We ran DFT (PBEsol) on Zn2Sn2PBiSb2 in C2 and found that its average distance between Sb and its 4 nearest neighbours is 2.720 Å and its average distance between Bi and its 4 nearest neighbours is 2.826 Å.
We ran DFT (PBEsol) on NbFe$_3$Ga$_2$ in P-3m1, no. 164 and found that its bulk elastic modulus is 219 GPa.
When Sb-site Si (Si$_{Sb}$) (site 1 of 4) in InAl$_3$Sb$_4$ in R3m, no. 160 (6.25% Si) is calculated with TASK, the calculated widest DOS gap near the Fermi level E$_F$ is 1.571 eV and the calculated ε(lowest unoccupied) − ε(highest occupied) is 0.000 eV.
We ran DFT (PBEsol) on the (110) surface of Pb4Se3Te in P4/mmm (15.5 Å film) and found that its surface energy is 0.24 J m-2.